Computed values

| Compound | Space group | Functional | Remark | Maximum zone-center phonon frequency (no LO-TO splitting) [cm^-1] |
|---|---|---|---|---|
| tetragonal NiPd$_{2}$IrGe$_{2}$ | P-4m2, tetragonal | PET-OMat-S (machine-learned potential) | without LO-TO splitting | 270 |